orthorhombic Ti-Ta-Al compound Ti6TaAl5 in #65; PBEsol; formation energy from the elements: -0.32 eV/atom
Bi2S2Se in R3m; PET-OMAD-S+D3(BJ) (machine-learned potential); formation energy from the elements: -0.47 eV/atom